Computed values

In the lab, bulk B2O3 (α, hexagonal, P3121) shows a band gap of 9.0 eV.
Task: estimate the r2SCAN+rVV10 result for a sheet of B2O3 (R-3c) (4 layers).
Answer: theoretical band gap 5.52 eV

Q: What does DFT (LDA) give for a (010)-oriented PdNiGeSi surface (P2₁/m) (3.4 Å thick film)?
A: The theoretical band gap is 0.00 eV.